We ran harmonic transition-state theory on r2SCAN+rVV10//rev-vdW-DF2 on the reaction Rh(cod)(Cp)* + O* → Rh(cyclo[CCH2CH2CHCHCH2CH2CH])(Cp)* + OH* on Rh(211) (cod: 1,5-cyclooctadiene) (remark: the same calculation in rev-vdW-DF2 missed its lab check on barriers; the slab's lower magnetic state isn't used) and found that its base-10 logarithm of the per-site forward rate constant in s⁻¹ at 200 °C and unit coverages is 7.2, its base-10 logarithm of the per-site forward rate constant in s⁻¹ at 300 °C and unit coverages is 8.1, its base-10 logarithm of the per-site forward rate constant in s⁻¹ at 400 °C and unit coverages is 8.8 and its log10 of the reverse reaction rate per site in s⁻¹ at unit coverages and 300 °C is -8.3.
When interstitial-type H defect near the boundary of non-crystalline HfO2 on non-crystalline In2O3 (on the a-HfO2 side, 0.5 Å from interface 2, bonds: 1 O at charge +1, 2 In at charge -1) is calculated with DFT-HSE06 (remark: one site in one model; a metastable level; its depth differs with its charge; this method missed its lab check; includes rebonding), the energy of the vertical -1 → 0 charge transition level measured from the valence band edge of amorphous In2O3 is 0.33 eV, the relaxation energy after the vertical transition from charge -1 to 0 is 1.11 eV and the ΔQ (0/-1) is 12.4 amu^½ Å.
We ran one-shot HSE06 on r2SCAN+rVV10 orbitals and geometries on the 8-cation-layer free-standing (100) slab of NaCl-type MgO (Fm-3m) (2×2 cell, with 1 × (3 O replaced by 2 N) on each face per 35 Å² cell) (remark: not checked against measurements; the k-mesh can miss a band edge) and found that its electron affinity from the bulk CBM, averaged over both surfaces is 0.80 eV.
We ran DFT-r2SCAN on chlorine at the carbon position next to interstitial hydrogen in 4H-silicon carbide (P63mc) (lowest-energy configuration for each charge state) (remark: not checked against measurements) and found that its algebraically smallest eigenvalue of P_ij, the elastic dipole tensor, in the 0 charge state (positive if the crystal expands) is 19.8 eV, its P_2 (q = 0), elastic dipole tensor eigenvalue with P_1 ≤ P_2 ≤ P_3 (positive for expansion) is 19.9 eV and its maximum eigenvalue of the elastic dipole tensor P_ij for q = 0 (positive = expansive) is 24.9 eV.
When wz-GaN:Mg,Ti with 25% Mg and 25% Ti as percentages of all cation sites (cell and ions relaxed to zero stress, single Ga24Mg12Ti12N48 SQS cell) is calculated with DFT (LDA) (remark: not checked against measurements), the square of the thickness-mode electromechanical coupling factor k_t is 6.8 %.
We ran DFT-HSE06 on V_O filled by one H in low-density amorphous InGaZnO4 (mass density 4.75 g/cm³) (averaged over sites) (remark: a learned potential made the glass; not checked against measurements; leaves out levels buried in the valence band, so may be too shallow; some of its traps are shallow in r2SCAN, and may ionise in a larger cell) and found that its ε_def − E_CBM (occupied Kohn-Sham level), q = -1 is -0.75 eV.
When SiH3Cl(a) → SiH2Cl(a) + H(a) on the Si-terminated (10-12) face of TaSi2 is calculated with r2SCAN+rVV10//rev-vdW-DF2 (remark: the same calculation in rev-vdW-DF2 missed its lab check; it probably has a faster way to split), the activation energy from the adsorbed reactant is 0.05 eV and the apparent activation energy relative to the gas-phase reactant is -0.98 eV.
When NiSi thermal ALD with alternating Ni(PF3)4 and SiH3CH3 pulses, Ni(PF3)4 first, on NiSi(111) with mixed Ni–Si termination (doses: 10 Pa for 2 s then 100 Pa for 10 s, with 5 s purges) is calculated with a mean-field microkinetic model on optB88-vdW//rev-vdW-DF2 (worse than guessing on published processes) (remark: this model missed its lab check; saturation is unsure, as dense layers rebuild the surface; no growth of NiSi, with solid C favoured; that may be false, as this functional puts deposition too far uphill; not yet steady), the net Ni gain per ALD cycle at a substrate temperature of 200 °C is 0.00 atoms/nm², the net Si gain per ALD cycle at a substrate temperature of 200 °C is 0.00 atoms/nm², the net Ni gain per ALD cycle at a substrate temperature of 400 °C is 0.00 atoms/nm² and the net Si gain per ALD cycle at a substrate temperature of 400 °C is 0.00 atoms/nm².
When clean p(2×2) Ge(100) with tilted (buckled) surface dimers and adsorbed B2H6 (coverage 0.78 per nm², reacted: 1 of its B on 1 Ge, 1 of its H on 1 Ge, rearranged, and in the adsorbate 1 B-H bond opened) is calculated with r2SCAN+rVV10 (remark: this method missed its lab check; other products may be lower), the reactive adsorption energy E_ads vs. gas-phase adsorbate (more negative = stronger binding) is -0.68 eV.
When the gas-phase reaction In(OEt)3 → InH(OEt)2 + MeCHO is calculated with PBE0-D3(BJ) (remark: not checked against measurements), the ΔH‡_298K for a single step is 121.4 kJ mol⁻¹ and the Δ‡S (one step, 298 K, 1 bar) is -3 J/(mol K).
When layered hexagonal phase of GaN containing magnesium at 12.5% and silicon at 12.5% of the cation sites, constrained to stay flat (cell and ions relaxed to zero stress, single Ga36Mg6Si6N48 SQS cell) is calculated with DFT (LDA) (remark: not checked against measurements), the relative energy (wurtzite phase = 0) is 408.3 meV per formula unit.
We ran r2SCAN+rVV10 on the band of the symmetric C-H stretch of CH3 bonded to Si (3 modes per cell) at the reacting site after the step O-H* + SiMe3(NMe2) → O-SiMe3* + HNMe2 on HfO2(-111) (monoclinic, hydroxylated, terminal OH 2.3/nm², bridging OH 2.3/nm²) (lateral cell size 1.3 nm²) (remark: such values missed their lab check in r2SCAN+rVV10; the product may have lower forms) and found that its lowest harmonic frequency in the band is 2986 cm-1 and its harmonic vibrational frequency of the band's highest mode is 3010 cm-1.
We ran ωB97X-D3(BJ) on gaseous In(acac)3⁻ (doublet, anion of: tris(acetylacetonato)indium) and found that its shortest In–O bond length (central atom to ligand) is 2.051 Å, its max. central atom-ligand distance d(In-O) is 2.220 Å, its minimum bond angle θ(O–In–O) is 81 ° and its largest O–In–O bond angle is 173 °.
When the gas-phase ligand exchange ScCl3 + AlH3 → ScHCl2 + AlH2Cl is calculated with collision-limit rate theory on PW6B95-D3(BJ)//ωB97X-D3(BJ) (remark: not checked against measurements; no saddle was found, and the real rate may be far lower; the pair may be trapped as a complex), the upper limit to log₁₀ k at 100 °C (high-pressure limit, k in cm³ molecule⁻¹ s⁻¹) is -16.3, the upper limit to log₁₀ k at 200 °C (high-pressure limit, k in cm³ molecule⁻¹ s⁻¹) is -14.5, the upper limit to log₁₀ k at 300 °C (high-pressure limit, k in cm³ molecule⁻¹ s⁻¹) is -13.2 and the upper limit to log₁₀ k at 400 °C (high-pressure limit, k in cm³ molecule⁻¹ s⁻¹) is -12.4.
When the reaction F* + RuO4 → RuO4F* (bound by one of its O in the place of that F) on a-Si3N4 surface at coverages of 4.3 nm⁻² for F and 4.3 nm⁻² for NH (lateral cell area: 1.16 nm²) is calculated with optB88-vdW//r2SCAN+rVV10 (remark: not checked against measurements; its edge-sharing tetrahedra may be unusually reactive; one patch of a glass that a learned potential made; the slab has a lower form), the final-state energy with products adsorbed, relative to reactants at infinite separation is 0.73 eV.
When H-covered Al(100) at a coverage of 0.8 H atoms/nm², starting from the clean surface (lateral cell area of 1.27 nm²) is calculated with r2SCAN+rVV10 (remark: from a provisional projection), the back-bond strength as mean ICOHP before modification, Al–Al bonds that stay intact at surface Al bonding to 1 added H is -2.06 eV and the final-state average ICOHP of the unbroken back bonds to Al of surface Al atoms having 1 added H neighbors is -1.88 eV.